Simulation summary

CuNiSi<sub>2</sub>Zr [I-4m2, no. 119], uniaxial strain ∥ [100]: -1.2%
functional: r2SCAN+rVV10
density of states within about 0.2 eV of the Fermi level: 0.263 states/eV per atom

InMg<sub>2</sub>Y<sub>3</sub> [P4/mmm, no. 123], constrained to the Y<sub>3</sub>Ag<sub>2</sub>In lattice
functional: MN15-L
density of states within about 0.2 eV of the Fermi level: 0.913 states/eV per atom

BaLi<sub>2</sub>Mg<sub>2</sub>Si<sub>2</sub> [R-3m, no. 166]
functional: GGA-PBEsol
density of states within about 0.2 eV of the Fermi level: 0.136 states/eV per atom

rock-salt GaTe [Fm-3m]
functional: DFT-LDA
density of states within about 0.2 eV of the Fermi level: 0.374 states/eV per atom
mean Fermi velocity: 12.08 10⁵ m/s

S<sub>2</sub>Ta<sub>3</sub> [I4/mmm, no. 139]
functional: r2SCAN+D3(BJ)
density of states within about 0.2 eV of the Fermi level: 0.433 states/eV per atom

AgGaPt<sub>2</sub> [I4/mmm, no. 139]
functional: r2SCAN meta-GGA
density of states within about 0.2 eV of the Fermi level: 0.244 states/eV per atom
mean Fermi velocity: 10.33 10⁵ m/s
Drude plasma energy (mean over directions): 7.075 eV
Drude plasma energy (in the basal plane): 6.306 eV
Drude plasma energy (along c): 8.404 eV
resistivity times mean free path, ρλ (mean over directions): 11.09 10⁻¹⁶ Ω m²

A15 AuTa<sub>3</sub>, +1% equibiaxial strain in (001)
functional: TM
density of states within about 0.2 eV of the Fermi level: 1.474 states/eV per atom
energy relative to the unstrained cell: 4.754 meV/atom
mean in-plane stress, positive in tension: 4.502 GPa

CrMn<sub>2</sub>Sn [F-43m, no. 216]
functional: BLYP
density of states within about 0.2 eV of the Fermi level: 1.556 states/eV per atom
mean Fermi velocity: 1.786 10⁵ m/s
spin polarisation near the Fermi level: -44.43 %
largest spin moment on one atom: 3.451 μB

L11 CuNi [R-3m, no. 166]
functional: optB86b-vdW
density of states within about 0.2 eV of the Fermi level: 0.902 states/eV per atom
mean Fermi velocity: 3.331 10⁵ m/s
largest spin moment on one atom: 0.000 μB

Hf<sub>2</sub>Se<sub>4</sub>TaTe<sub>2</sub> [P3m1, no. 156], uniaxial strain ∥ [1-100]: +0.5%
functional: HSEsol+SOC
density of states within about 0.2 eV of the Fermi level: 0.306 states/eV per atom

Al<sub>4</sub>Ca<sub>3</sub>Zn<sub>2</sub> [P-62m, no. 189], constrained to the Ca<sub>3</sub>Al<sub>4</sub>Sn<sub>2</sub> lattice
functional: DFT-LDA
remark: doubtful
density of states within about 0.2 eV of the Fermi level: 0.480 states/eV per atom

FeGaInMn [Pmmm, no. 47], -1% equibiaxial strain in (010)
functional: r2SCAN meta-GGA
density of states within about 0.2 eV of the Fermi level: 0.366 states/eV per atom
mean Fermi velocity: 6.485 10⁵ m/s
spin polarisation near the Fermi level: -9.21 %
largest spin moment on one atom: 3.662 μB
energy relative to the unstrained cell: 2.130 meV/atom
mean in-plane stress, positive in tension: -2.191 GPa

Cu<sub>2</sub>InW [P4/mmm, no. 123], constrained to the WIr<sub>2</sub>In lattice
functional: HSE06 hybrid DFT
density of states within about 0.2 eV of the Fermi level: 0.285 states/eV per atom
mean Fermi velocity: 7.315 10⁵ m/s

Ir [I4/mmm]
functional: MS-B86bl
density of states within about 0.2 eV of the Fermi level: 1.126 states/eV per atom
mean Fermi velocity: 6.747 10⁵ m/s

Mo3WN2 [Pmm2]
functional: r2SCAN+SOC
density of states within about 0.2 eV of the Fermi level: 0.357 states/eV per atom

HfIrRh<sub>2</sub> [P4/mmm, no. 123]
functional: vdW-DF3-opt2
remark: doubtful: the average over energy may be far from the value at the Fermi level itself, and can even change the other way
density of states within about 0.2 eV of the Fermi level: 0.844 states/eV per atom